orthorhombic Li3BaSr2BiSb2 (No. 38) by r2SCAN+rVV10 shifted to the HSE06 gap → calculated onset above band gap 0.25 eV, onset of direct absorption at 10 per μm 2.22 eV, direct absorption at 589 nm 6.3 per μm, efficiency of an ideal solar cell 0.5 μm thick by direct absorption 25.9 %
rhombohedral NaNdSe2 (No. 166) by r2SCAN+rVV10 shifted to the HSE06 gap (remark: 4f levels left out) → calculated onset above band gap 0.80 eV, onset of direct absorption at 10 per μm 3.37 eV, direct absorption at 589 nm 0.00 per μm, efficiency of an ideal solar cell 0.5 μm thick by direct absorption 1.5 %
rhombohedral SrCaAsI (No. 160) by r2SCAN+rVV10 shifted to the HSE06 gap → calculated onset above band gap 0.29 eV, onset of direct absorption at 10 per μm 2.80 eV, direct absorption at 589 nm 0.00 per μm, efficiency of an ideal solar cell 0.5 μm thick by direct absorption 11.8 %
triclinic Cs2AcPu2O7 (No. 1) by r2SCAN shifted to the HSE06 gap → calculated onset above band gap 0.32 eV, onset of direct absorption at 10 per μm 3.28 eV, direct absorption at 589 nm 0.00 per μm, efficiency of an ideal solar cell 0.5 μm thick by direct absorption 9.0 %
triclinic LaVSe4 (No. 2) by r2SCAN+rVV10 shifted to the HSE06 gap → calculated onset above band gap 0.26 eV, onset of direct absorption at 10 per μm 2.28 eV, direct absorption at 589 nm 2.3 per μm, efficiency of an ideal solar cell 0.5 μm thick by direct absorption 19.8 %
triclinic AgCrF6 (No. 2) by r2SCAN+U shifted to the HSE06 gap → calculated onset above band gap 0.11 eV, onset of direct absorption at 10 per μm 2.73 eV, direct absorption at 589 nm 0.00 per μm, efficiency of an ideal solar cell 0.5 μm thick by direct absorption 10.6 %
monoclinic Pb2ScInBr8 (No. 10) by r2SCAN shifted to the HSE06 gap + SOC → calculated onset above band gap 0.27 eV, onset of direct absorption at 10 per μm 2.77 eV, direct absorption at 589 nm 0.00 per μm, efficiency of an ideal solar cell 0.5 μm thick by direct absorption 14.7 %
Cs4AgIBr2 (P2/m) by r2SCAN+rVV10 shifted to the HSE06 gap → calculated onset above band gap 0.11 eV, onset of direct absorption at 10 per μm 2.72 eV, direct absorption at 589 nm 0.00 per μm, efficiency of an ideal solar cell 0.5 μm thick by direct absorption 9.1 %
RbAg2NbCl8 (P-1) by r2SCAN+rVV10 shifted to the HSE06 gap → calculated onset above band gap 0.01 eV, onset of direct absorption at 10 per μm 1.54 eV, direct absorption at 589 nm 9.5 per μm, efficiency of an ideal solar cell 0.5 μm thick by direct absorption 31.3 %
tetragonal Ba2YFe3O8 (No. 123) by r2SCAN+U shifted to the HSE06 gap → calculated onset above band gap 0.89 eV, onset of direct absorption at 10 per μm 4.08 eV, direct absorption at 589 nm 0.00 per μm, efficiency of an ideal solar cell 0.5 μm thick by direct absorption 1.9 %
orthorhombic SrCeO2Br (No. 36) by r2SCAN+U shifted to the HSE06 gap → calculated onset above band gap 0.83 eV, onset of direct absorption at 10 per μm 6.18 eV, direct absorption at 589 nm 0.094 per μm, efficiency of an ideal solar cell 0.5 μm thick by direct absorption 6.9 %
HgCdSe2 (Pmn21) by r2SCAN+rVV10 shifted to the HSE06 gap → calculated onset above band gap 0.05 eV, onset of direct absorption at 10 per μm 2.18 eV, direct absorption at 589 nm 9.5 per μm, efficiency of an ideal solar cell 0.5 μm thick by direct absorption 20.3 %
monoclinic yttrium sesquitelluride (No. 15) by r2SCAN shifted to the HSE06 gap + SOC → calculated onset above band gap 0.90 eV, onset of direct absorption at 10 per μm 2.12 eV, direct absorption at 589 nm 9.0 per μm, efficiency of an ideal solar cell 0.5 μm thick by direct absorption 11.4 %
orthorhombic SrSc2Se4 (No. 62) by r2SCAN+rVV10 shifted to the HSE06 gap → calculated onset above band gap 0.58 eV, onset of direct absorption at 10 per μm 2.89 eV, direct absorption at 589 nm 0.043 per μm, efficiency of an ideal solar cell 0.5 μm thick by direct absorption 12.3 %
K2DySbTe4 (P2/m) by r2SCAN+rVV10 shifted to the HSE06 gap (remark: 4f levels left out) → calculated onset above band gap 0.20 eV, onset of direct absorption at 10 per μm 2.26 eV, direct absorption at 589 nm 2.0 per μm, efficiency of an ideal solar cell 0.5 μm thick by direct absorption 21.8 %
orthorhombic CeAgPa2O8 (No. 22) by r2SCAN shifted to the HSE06 gap → calculated onset above band gap 0.22 eV, onset of direct absorption at 10 per μm 2.09 eV, efficiency of an ideal solar cell 0.5 μm thick by direct absorption 12.5 %
CsCu2Sc3Se6 (C2/m) by r2SCAN shifted to the HSE06 gap → calculated onset above band gap 0.47 eV, onset of direct absorption at 10 per μm 2.41 eV, direct absorption at 589 nm 4.7 per μm, efficiency of an ideal solar cell 0.5 μm thick by direct absorption 17.6 %
tetragonal Ac2TcO5 (No. 87) by r2SCAN shifted to the HSE06 gap → calculated onset above band gap 0.05 eV, onset of direct absorption at 10 per μm 3.21 eV, direct absorption at 589 nm 4.5 per μm, efficiency of an ideal solar cell 0.5 μm thick by direct absorption 19.5 %
monoclinic LiAgCl4 (No. 15) by r2SCAN+rVV10 shifted to the HSE06 gap → calculated onset above band gap 0.17 eV, onset of direct absorption at 10 per μm 2.13 eV, direct absorption at 589 nm 8.4 per μm, efficiency of an ideal solar cell 0.5 μm thick by direct absorption 23.4 %
triclinic FeTi3Sn2(PO4)6 (No. 1) by r2SCAN+U shifted to the HSE06 gap → calculated onset above band gap 0.01 eV, onset of direct absorption at 10 per μm 3.81 eV, direct absorption at 589 nm 0.00 per μm, efficiency of an ideal solar cell 0.5 μm thick by direct absorption 7.8 %
Ca3Ga2As4 (C2/c) by r2SCAN shifted to the HSE06 gap → calculated onset above band gap 0.73 eV, onset of direct absorption at 10 per μm 2.43 eV, direct absorption at 589 nm 1.9 per μm, efficiency of an ideal solar cell 0.5 μm thick by direct absorption 17.4 %
orthorhombic Ti2VO4 (No. 43) by r2SCAN+U shifted to the HSE06 gap → calculated onset above band gap 0.12 eV, onset of direct absorption at 10 per μm 2.34 eV, direct absorption at 589 nm 4.5 per μm, efficiency of an ideal solar cell 0.5 μm thick by direct absorption 27.3 %
monoclinic CaNiNpO6 (No. 15) by r2SCAN+U shifted to the HSE06 gap → calculated onset above band gap 0.08 eV, onset of direct absorption at 10 per μm 2.96 eV, direct absorption at 589 nm 0.00 per μm, efficiency of an ideal solar cell 0.5 μm thick by direct absorption 12.5 %
orthorhombic ScNbPt2Sn2 (No. 31) by r2SCAN shifted to the HSE06 gap → calculated onset above band gap 0.68 eV, onset of direct absorption at 10 per μm 1.81 eV, direct absorption at 589 nm 37 per μm, efficiency of an ideal solar cell 0.5 μm thick by direct absorption 15.8 %
monoclinic Bi2FeTiO6 (No. 15) by r2SCAN+U shifted to the HSE06 gap → calculated onset above band gap 0.41 eV, onset of direct absorption at 10 per μm 3.71 eV, direct absorption at 589 nm 0.030 per μm, efficiency of an ideal solar cell 0.5 μm thick by direct absorption 11.8 %
monoclinic AsSeS (No. 12) by r2SCAN+rVV10 shifted to the HSE06 gap → calculated onset above band gap 0.52 eV, onset of direct absorption at 10 per μm 2.09 eV, direct absorption at 589 nm 11 per μm, efficiency of an ideal solar cell 0.5 μm thick by direct absorption 15.6 %
C10H14N3NaO5S (P-1) by r2SCAN+rVV10 shifted to the HSE06 gap → calculated onset above band gap 0.04 eV, onset of direct absorption at 10 per μm 3.51 eV, direct absorption at 589 nm 0.00 per μm, efficiency of an ideal solar cell 0.5 μm thick by direct absorption 1.2 %
Cs5RbZnFeO5 (Cm) by r2SCAN+U shifted to the HSE06 gap → calculated onset above band gap 0.69 eV, onset of direct absorption at 10 per μm 3.61 eV, direct absorption at 589 nm 0.00 per μm, efficiency of an ideal solar cell 0.5 μm thick by direct absorption 4.7 %
monoclinic K2CeAcTe4 (No. 10) by r2SCAN+rVV10 shifted to the HSE06 gap → calculated onset above band gap 0.96 eV, onset of direct absorption at 10 per μm 3.88 eV, direct absorption at 589 nm 0.00 per μm, efficiency of an ideal solar cell 0.5 μm thick by direct absorption 3.6 %
Cs5AuBi2 (R-3m) by r2SCAN shifted to the HSE06 gap + SOC → calculated onset above band gap 0.42 eV, onset of direct absorption at 10 per μm 1.64 eV, direct absorption at 589 nm 22 per μm, efficiency of an ideal solar cell 0.5 μm thick by direct absorption 19.5 %
tetragonal NaAgCu2Cl4 (No. 121) by r2SCAN shifted to the HSE06 gap → calculated onset above band gap 0.03 eV, onset of direct absorption at 10 per μm 4.65 eV, direct absorption at 589 nm 0.00 per μm, efficiency of an ideal solar cell 0.5 μm thick by direct absorption 9.7 %
tetragonal CsInSnBr4 (No. 107) by r2SCAN+rVV10 shifted to the HSE06 gap → calculated onset above band gap 0.01 eV, onset of direct absorption at 10 per μm 2.33 eV, direct absorption at 589 nm 9.6 per μm, efficiency of an ideal solar cell 0.5 μm thick by direct absorption 29.5 %